ωB97M-V/C-PCM//B3LYP-D4 predicts that the aqueous cleavage of the Si-N bond of SiF3-NHSiH3 (a cluster model of silicon nitride) by HF2⁻ (1 further explicit water, etchant at 1 mol/L, associative path) (remark: this method missed its lab check; with so few waters the separated reactants lie too high, so the etchant seems too reactive) has a reactant-complex free energy at 25 °C, referenced to the free reactants of 20.5 kJ/mol, a ΔG for forming the first intermediate, an adduct, from the separate reactants at 25 °C of -24.7 kJ/mol, a relative free energy ΔG of transition state 2 (Si–O bond making accompanied by 2 H transfers) at 25 °C with the separated reactants taken as zero of 11.9 kJ/mol, a G(INT2, adduct) − G(separated reactants) at 25 °C of -53.0 kJ/mol, a TS3 free energy vs. free reactants (Si-N bond rupture, 25 °C) of -33.1 kJ/mol and a ΔGPC relative to isolated reactants (T = 25 °C) of -61.7 kJ/mol.

r2SCAN+rVV10 gives a polar o-phase (Pca21) Hf0.5Zr0.5O2 (111) layer between two grounded Pt (111) contacts (6 cation planes thick, ordered alloy, fcc Pt strained to fit the film, abrupt single-domain model, polarization counted from cubic fluorite, with Si in place of all the outermost cations at its top interface, polarized away from the top interface, planes counted from the interface that the polarization points away from) (remark: not checked against measurements; an electrode reconstructed; the film became distorted at an interface) an out-of-plane component of the cation–anion relative polar displacement for cation layer 1 of 0.04 Å, an out-of-plane component of the cation–anion relative polar displacement for cation layer 2 of 0.10 Å, an out-of-plane component of the cation–anion relative polar displacement for cation layer 3 of 0.10 Å, an out-of-plane component of the cation–anion relative polar displacement for cation layer 4 of 0.11 Å, an out-of-plane component of the cation–anion relative polar displacement for cation layer 5 of 0.11 Å and an out-of-plane component of the cation–anion relative polar displacement for cation layer 6 of 0.16 Å.

G0W0@ωB97X-D3(BJ)//ωB97X-D3(BJ) gives gaseous GaH(OEt) (name: ethoxohydridogallium) (remark: not checked against measurements) a vertical ionization energy from occupied level 13 (counted from the HOMO, degenerate levels as one) of 23.9 eV, a vertical ionization energy from occupied level 14 (counted from the HOMO, degenerate levels as one) of 26.4 eV and a vertical ionization energy from occupied level 15 (counted from the HOMO, degenerate levels as one) of 30.3 eV.

HSE06 on r2SCAN+rVV10 geometries predicts that polar orthorhombic (Pca21) HfO2 with Gd on 6.25% of the cation sites and compensating vacancies on 1.56% of the O sites ((111) film at 0% biaxial strain, one quasi-random Hf30Gd2O63 cell, uniform polarization reversal with oxygen crossing the cation planes, through Pbcm) (remark: not checked against measurements) has a transition-state energy for polarization switching, relative to the initial polar state of 185.8 meV per formula unit.

ωB97X-D3(BJ) predicts that the pre-reactive complex in the gas-phase reaction of AlH(CH3)2 with HN(CH3)2 forming Al(N(CH3)2)(CH3)2 and H2 (spin multiplicity 1) has an entropy minus the summed entropies of the isolated reactants, all at 1 bar and 298 K of -173.4 J/(mol K) and a Hirshfeld partial charge summed over the first reactant's atoms of -0.33 e.

LAK on r2SCAN geometries predicts that an O atom (bonded to 2 In and 2 Zn; 2.82 Å from the defect) at an O vacancy holding one H (charge +1; as H on metal; the missing O was bonded to 3 In and 1 Zn; nearest metals Zn at 1.8 Å, In at 2.2 Å, In at 2.3 Å, In at 2.8 Å and In at 2.9 Å) in amorphous In-Zn-O with In:Zn = 1:1 (remark: such values missed their lab check; a learned potential made the glass) has a ¹⁷O quadrupolar coupling constant C_Q of -1.44 MHz.

r2SCAN molecular dynamics predicts that one impact of a neutral 50 eV Ar atom on bare TiN(100) (incident at 75° from the normal, on a line that passes 1.63 Å from N at the top and 1.45 Å from Ti 0.2 Å below the top, slab at 0 K) (remark: not checked against measurements; one trajectory, not a mean) has a number of substrate bonds left broken of 0.00.

RPBE gives a substitutional Cl impurity at the S site next to a H interstitial in 2H-molybdenum disulfide (2H polytype, lattice fixed to experiment, defect charge -1, point group Cs) an average distance between the defect H and its 2 neighbouring Mo atoms in a supercell of 72 lattice sites sampled at a single k-point of 1.820 Å.

r²SCAN predicts that Ga on Hf's site next to Y on Zr's site in HfZrO4 (space group Pc) (polar orthorhombic phase, Hf and Zr in alternate (001) planes, charge 0, atom: O with 1 O at 1.50 Å, 1 Ga at 1.94 Å and 1 Zr at 2.32 Å, 1.9 Å from the defect) has a ground-state q_Bader(O) of -0.71 e and a Bader charge difference Δq of O (defective minus pristine crystal) of 0.62 e.

HSE06-D3(BJ)//r2SCAN+rVV10 gives the etch step (*Si)2SiCl2 + F(g) → (*Si)SiCl2F + *Si• (F• breaking the Si-Si back bond; once the site has reacted with 1 Cl2) on Si(111) with a full layer of Cl, one on each top Si atom (1.15 nm² surface cell) (remark: not checked against measurements; an adsorbed atom starts beneath the surface; includes the strain of a crowded layer) an energy of reaction at the most stable site found, referenced to the separated reactants of -4.50 eV.

LAK on r2SCAN geometries predicts that an O atom (bonded to 3 In; 3.26 Å from the defect) at an O vacancy holding one H (charge +1; as H on metal; the missing O was bonded to 1 In, 1 Ga and 1 Zn; nearest metals Ga at 1.8 Å, Zn at 2.0 Å, In at 2.2 Å, In at 3.3 Å and In at 3.7 Å) in non-crystalline In–Ga–Zn oxide with [In]:[Ga]:[Zn] = 10:1:1 (remark: such values missed their lab check; a learned potential made the glass; the structure isn't a minimum in HSE06) has a ¹⁷O quadrupolar coupling constant C_Q of 2.14 MHz.

HSE gives a substitutional Ge impurity at the Y site next to a substitutional Ge impurity at the Y site in cubic yttrium oxide (space group Ia-3, #206) (charge -1, spin 1/2, on the Y site with 6 O at a mean 2.28 Å and the Y site with 6 O at a mean 2.28 Å, about C1 symmetry, nucleus: O with 3 Y at 2.15 to 2.24 Å, 2.86 Å from the atom with the most spin) (remark: this charge is never the stable one) a ¹⁷O Fermi contact term of -55.8 MHz, an A_dip(¹⁷O) (A∥ = A_iso + 2A_dip) of -13.6 MHz, an electric quadrupole interaction constant eQV_zz/h of O-17 of -1.87 MHz, a quadrupolar asymmetry parameter ηQ of 0.62, a Voronoi spin population of the atom of 0.102 electrons and an atomic s spin population ρs (PAW sphere) of 0.007 electrons.

DFT-LDA predicts that perovskite BaTiO3 with 2 Na for Ba and 2 Ta for Ti in 8 formula units (one quasi-random cell, stress-free, space group Cm, pseudocubic axes a ≤ b ≤ c) (remark: the same calculation in PBEsol on the r2SCAN+rVV10 structure missed its lab check) has an optical dielectric constant along the a axis of 5.97, an ε∞ along b of 5.97 and an ε∞ (E ∥ c) of 5.68.

r2SCAN on HSE06 geometries predicts that a substitutional Hf impurity at the Al site next to a substitutional Hf impurity at the Al site in α-alumina (charge +1, spin 1/2, about D3 symmetry) has a total spin-up minus spin-down population of the Al atoms of 0.02 electrons, a total spin-up minus spin-down population of the Hf atoms of 0.67 electrons and a total spin-up minus spin-down population of the O atoms of 0.31 electrons.

r2SCAN+rVV10 + harmonic transition-state theory on rescaled r2SCAN geometries and vibrations gives Cl migration by the interstitial mechanism in IrSi (space group Pnma) (in the fastest direction, along [010]) (remark: not checked against measurements; the small cell strains the interstitial, raising its energy; the small cell strains the saddle, raising its energy; most of the impurity would be trapped at vacancies, so a measured diffusivity would be lower) a common logarithm of the diffusion constant in m² s⁻¹ at 100 °C of -21.0, a common logarithm of the diffusion constant in m² s⁻¹ at 400 °C of -14.8, a common logarithm of the diffusion constant in m² s⁻¹ at 800 °C of -11.9, an apparent activation energy of the diffusion coefficient at 400 °C of 1.03 eV and a log₁₀[D₀/(m² s⁻¹)] at 400 °C of -7.1.

RPBE//rev-vdW-DF2 predicts that dissociation of adsorbed Pt(PF3) into adsorbed Pt and adsorbed PF3 on Si-terminated PtSi(011) (axes b < a < c) precovered with 10.1 Si atoms/nm² (surface cell area 1.58 nm²) (remark: the surface itself rearranges; the saddle has no imaginary mode on a rigid slab) has a reverse activation barrier from the separately adsorbed products of 0.47 eV.